First-principles data

| Crystal | Symmetry | Method | ΔEf [eV per atom] |
|---|---|---|---|
| AuTh2N2 | I4/mmm | DFT (r2SCAN) | -1.59 |